trigonal KLiPbF6 [P-31c] by r²SCAN => splitting of the top two valence bands 0.00 eV
rhombohedral CaCdAsH [R-3m] by r²SCAN => calculated band gap E_g 1.30 eV
hexagonal Nb2Ni12P7 [P-6] by r²SCAN => DOS at the Fermi level 0.24 per eV per atom
rhombohedral RbKI2 [R-3m] by r²SCAN+rVV10 => m_e* 0.34 m_e
tetragonal Sc2MgIr5B2 [P4/mbm] by r²SCAN => mean Bader atomic volume of scandium 9.5 Å³, mean Bader atomic volume of magnesium 4.7 Å³, mean Bader atomic volume of iridium 19.8 Å³, mean Bader atomic volume of boron 6.3 Å³
orthorhombic HfSnTe4 [Cmc2_1] by HSE => calculated band gap E_g 0.62 eV
monoclinic MgPuCl6 [C2/m] by r²SCAN+rVV10 shifted to the HSE06 gap => RI at 589 nm (along b) 1.83, n at 589 nm along the indicatrix axis 40° from the crystallographic c axis 1.95, index of refraction at 589 nm along a principal axis tilted 23° from a 1.98
triclinic C15H14N3O2Pd [P-1] by r²SCAN+rVV10 shifted to the HSE06 gap => RI (long-wavelength limit) 1.96, high-frequency dielectric constant 3.86, n at 589 nm 2.13, double refraction at long wavelengths 0.570, refractive-index anisotropy at 589 nm 0.853, E_onset (direct absorption, α = 1/μm) 2.59 eV